Simulation summary

[PBEsol ΔSCF on r2SCAN geometries] zinc-blende ZnS (F-43m), Ag–vacancy defect pair (Ag_Zn–V_Zn), charge -1, atom: Ag with 4 S at 2.46 to 3.08 Å, part of the defect (remark: such values missed their lab check, which had only other elements): Ag 3d core-level shift with respect to Ag_Zn in the -1 charge state = 0.41 eV